{"compound": "rhombohedral MnHfO3", "space_group": "R3c", "system": "+1.5% (0001) biaxial strain", "method": "PBEsol+U", "net magnetic moment μ [μ_B/atom]": 0.00}
{"compound": "LiCdVF6", "space_group": "P-31c", "method": "r²SCAN", "net magnetic moment μ [μ_B/atom]": 0.22}
{"compound": "L12 Pt3Fe", "experimental value": "Pt3Fe (disordered fcc, Fm-3m): saturation moment per atom 1 μB (disordered by cold working, low temperature)", "method": "r²SCAN", "remark": "not the ground state", "net magnetic moment μ [μ_B/atom]": 1.18}
{"compound": "La2TiBiO6", "space_group": "R3", "system": "at 4 GPa", "method": "HSE", "net magnetic moment μ [μ_B/atom]": 0.10}